DFT results

Compound; System; Method; Remark; Result
amorphous Si2N2O; one Kr atom, at one cell's lowest site, centred 3.21 Å from the nearest atom of the undisturbed glass, closest contact Kr to O 3.26 Å, at rest; r2SCAN+rVV10; a learned potential made the glass; "atoms-in-molecules (AIM) charge on krypton 0.00 e; largest shift in position of a host atom 0.05 Å; strain energy of the glass network 0.01 eV"
low-density non-crystalline SiO2; one Kr atom, site of lowest insertion energy in one supercell, nearest atom of the unperturbed glass 3.42 Å from its center, tightest contact Kr–O 3.44 Å, thermal motion neglected; r2SCAN+rVV10; the glass is a bond-switching model; "atoms-in-molecules (AIM) charge on krypton 0.01 e; largest shift in position of a host atom 0.03 Å; strain energy of the glass network 0.00 eV"
a-AlN; one Kr atom, site of lowest insertion energy in one supercell, nearest atom of the unperturbed glass 0.85 Å from its center, tightest contact Kr–Al 2.40 Å, thermal motion neglected; r2SCAN+rVV10; "a learned potential made the glass; bonds of the glass change"; "atoms-in-molecules (AIM) charge on krypton -0.16 e; largest shift in position of a host atom 1.82 Å; strain energy of the glass network 1.38 eV; residual strain energy E_strain after removing the gas 0.80 eV"
a-HfO2; one Kr atom, saddle-point configuration at one amorphous cell's Hf4O4 ring bottleneck, nearest atom 1.99 Å from the center in the gas-free matrix, minimum penetrant–matrix distance Kr–O 2.47 Å; r2SCAN+rVV10; "a learned potential made the glass; bonds of the glass change; a lower path may be missing"; "atoms-in-molecules (AIM) charge on krypton 0.06 e; largest shift in position of a host atom 0.49 Å; strain energy of the glass network 1.97 eV"
a-Si4O5N2; one Kr atom, site of lowest insertion energy in one supercell, nearest atom of the unperturbed glass 2.63 Å from its center, tightest contact Kr–O 2.85 Å, thermal motion neglected; r2SCAN+rVV10; a learned potential made the glass; "atoms-in-molecules (AIM) charge on krypton 0.02 e; largest shift in position of a host atom 0.23 Å; strain energy of the glass network 0.11 eV"
fluorosilicate glass (SiOF) with 7% F (modelled as Si36F8O68); one Kr atom, at one cell's bottleneck, in a ring of 11 Si and 11 O atoms, centred 1.65 Å from the nearest atom of the undisturbed glass, closest contact Kr to F 2.71 Å, at the transition state; r2SCAN+rVV10; the glass is a bond-switching model; "atoms-in-molecules (AIM) charge on krypton 0.03 e; largest shift in position of a host atom 1.09 Å; strain energy of the glass network 0.75 eV"
hydrogenated amorphous silicon carbide (SiC:H) with 42% H (modelled as Si40C44H60); one Kr atom, at one cell's lowest site, centred 2.27 Å from the nearest atom of the undisturbed glass, closest contact Kr to H 2.40 Å, at rest; r2SCAN+rVV10; the glass is a bond-switching model; "atoms-in-molecules (AIM) charge on krypton 0.01 e; largest shift in position of a host atom 0.29 Å; strain energy of the glass network 0.10 eV"